{"compound": "Pt(CH2CHCH2)2 adsorbed on Si-terminated PtSi(011) (axes b < a < c) precovered with 3.8 N(CH3)2 per nm²", "system": "lateral cell area: 1.58 nm²", "method": "rev-vdW-DF2", "smallest bond length between Pt of the adsorbate and Si of the surface [Å]": 2.35, "d_min(Pt_ads-Pt_surf) [Å]": 2.70, "smallest bond length between C of the adsorbate and Si of the surface [Å]": 1.91, "longest Pt-C bond length in the adsorbate [Å]": 2.33, "largest C-C bond length inside the adsorbate [Å]": 1.49}